With DFT (PBEsol), we obtain for cubic TiC (-0.75% biaxial strain in the (001) plane) (remark: without LO-TO splitting) a highest Γ-point phonon frequency of 560 cm⁻¹.